Calculated properties

1. orthorhombic CuSr2O3 (space group #71), (1 0 0) slab, 3.6 Å thick: PBE average nearest-neighbor distance 2.083 Å, slab thickness between the outermost nuclei 2.407 Å, shortest interatomic distance d_min 1.933 Å
2. Ge2Si (space group I4/mmm), sheet, 2 layers: rev-vdW-DF2 average nearest-neighbor distance 2.709 Å, z_max − z_min of the atomic positions 8.312 Å, average layer-to-layer distance 5.361 Å